We ran r²SCAN on an In atom (bonded to 5 O; to 6 O without the defect; 2.73 Å from the defect) at an O vacancy (charge 0; the missing O was bonded to 2 In, 1 Ga and 1 Zn; nearest metals Zn at 1.8 Å, In at 1.9 Å, In at 2.7 Å, Ga at 3.3 Å and Ga at 3.5 Å) in non-crystalline InGaZnO$_4$ formed by cooling at 270 kelvin per picosecond (remark: not checked against measurements; a learned potential made the glass; includes a lasting rearrangement of the glass; with the core hole its sign may differ) and found that its initial-state In 1s binding-energy shift (relative to its element's mean in the defect-free film) is 0.34 eV and its initial-state In 1s binding-energy shift (relative to the same atom without the defect) is 0.00 eV.
When an In atom (bonded to 6 O; 3.60 Å from the defect) at an O vacancy holding two H (charge 0; as two H on metals; the missing O was bonded to 3 In and 1 Zn; nearest metals In at 2.1 Å, In at 2.1 Å, In at 2.1 Å, In at 3.3 Å and In at 3.8 Å) in amorphous In-Ga-Zn oxide (In:Ga:Zn = 4:1:1) is calculated with r²SCAN (remark: not checked against measurements; a learned potential made the glass; includes a lasting rearrangement of the glass; with the core hole its sign may differ), the initial-state In 1s binding-energy shift (relative to its element's mean in the defect-free film) is -0.08 eV and the initial-state In 1s binding-energy shift (relative to the same atom without the defect) is 0.03 eV.